First-principles data

Compound  Symmetry  System  Functional  Remark  Energy relative to the P-43m order [meV/atom]
Cu3SbS4  Amm2  Ima2 order  HSE06  doubtful: it includes the strain energy of another functional's geometry  106.8
NaAu3ZrTe4  Imm2  -  r2SCAN  -  62.41
ordered Hg0.75Zn0.25S  Amm2, #38  Imm2-type ordering  r2SCAN  -  12.60
Au3TaSe4  P-42m, #111  -  PET-OMat-S (machine-learned potential)  -  143.7
Ag3VSe4  P-42m, #111  -  PBEsol  -  37.80
NaAg3HfS4  Ima2, #46  -  SCAN  doubtful: it includes the strain energy of another functional's geometry  78.20
CrAg3Te4  P-42m, #111  -  PET-OMat-S (machine-learned potential)  -  16.65